According to r2SCAN, Sc3RhAl3Ge2 (P-62m) has a real dielectric function ε1(633 nm) of 11 and an ε2 at 633 nm of 20.

According to r2SCAN, Sc2TaNbGe2 (P-4m2) has a compression modulus of 124 GPa.

According to r2SCAN+rVV10 shifted to the HSE06 gap, C16H12Br2N4O (Fdd2) has a na(589 nm) of 1.99, a refractive index along the b axis at 589 nm of 2.18 and a real part of the refractive index for E ∥ c at 589 nm of 1.77.

At the r2SCAN level, Zr2Mn3Si (P6_3/mmc) shows an average partial charge on zirconium by Bader partitioning of 1.21 e, an average partial charge on manganese by Bader partitioning of -0.38 e and an average partial charge on silicon by Bader partitioning of -1.28 e.

At the r2SCAN+rVV10 level, C13H22SSi2 (P-1) shows a VB1–VB2 splitting of 0.20 eV.

At the r2SCAN level, Cr3Si-type Nb3Si shows an average partial charge on niobium by Bader partitioning of 0.42 e and an average partial charge on silicon by Bader partitioning of -1.25 e.

According to r2SCAN+rVV10, NbVSe4 (P-6m2) has a net magnetization of 0.3 μB per atom.

At the r2SCAN level, ScFe3Rh4 (P4/mmm) shows a 450 nm reflectance of 58 %, a 550 nm reflectance of 60 %, a 633 nm reflectance of 60 % and a 650 nm reflectance of 60 %.